Cs₂KNbBr₆ in C2/m, No. 12 / r²SCAN+rVV10 / formation enthalpy -1.6 eV per atom
PrFeGe₃ in I4mm, No. 107 / DFT-r2SCAN / formation enthalpy -0.4 eV per atom
Ca₂Ni₄ZnGa₃ in P-4m2, No. 115 / DFT-r2SCAN / formation enthalpy -0.4 eV per atom
Ho₂Co₇B₃ in P6/mmm, No. 191 / DFT-r2SCAN / formation enthalpy -0.3 eV per atom
Fr2ReCl6 in Fm-3m / r²SCAN+rVV10 / formation enthalpy -1.7 eV per atom
CrUMoO6 in P-31c / r²SCAN+U / formation enthalpy -2.6 eV per atom
Fr₂NaYbCl₆ in Fm-3m, No. 225 / r²SCAN+rVV10 / formation enthalpy -2.4 eV per atom
Pd₇Au₂ in P-31m, No. 162 / DFT-r2SCAN / formation enthalpy 0.0 eV per atom
Sc₅BiSb₄ in Immm, No. 71 / r²SCAN+rVV10 / formation enthalpy -1.1 eV per atom
Ba₂PdCu₃Ge₄ in P-4m2, No. 115 / DFT-r2SCAN / formation enthalpy -0.4 eV per atom
NaTl2F7 in R-3m / DFT-r2SCAN / formation enthalpy -2.2 eV per atom
Mn2WAl in Fm-3m / DFT-r2SCAN / formation enthalpy -0.1 eV per atom
LaAu₂Zn₂ in P4/nmm, No. 129 / DFT-r2SCAN / formation enthalpy -0.6 eV per atom
Pd₅Cu₅Au₂ in C2/m, No. 12 / DFT-r2SCAN / formation enthalpy -0.1 eV per atom
Mg₂VNi₉ in P4/mmm, No. 123 / DFT-r2SCAN / formation enthalpy -0.1 eV per atom
Ti₄CN in P2/m, No. 10 / DFT-r2SCAN / formation enthalpy -1.1 eV per atom
MnNiPd₆ in P4/mmm, No. 123 / DFT-r2SCAN / formation enthalpy -0.2 eV per atom
Na₂BiPuO₆ in R3, No. 146 / DFT-r2SCAN / formation enthalpy -2.0 eV per atom
Sr₃Pd₂Sb₄ in C2/m, No. 12 / r²SCAN+rVV10 / formation enthalpy -0.9 eV per atom
TiNbS4 in P2/m / r²SCAN+rVV10 / formation enthalpy -1.3 eV per atom
MgPdPt₃ in P2₁/m, No. 11 / DFT-r2SCAN / formation enthalpy -0.4 eV per atom
FrNpF6 in P-1 / r²SCAN+U / formation enthalpy -3.5 eV per atom
Sc4NiBi2 in I4/mcm / DFT-r2SCAN / formation enthalpy -0.6 eV per atom
Ni₃Cu in Pmmm, No. 47 / DFT-r2SCAN / formation enthalpy 0.0 eV per atom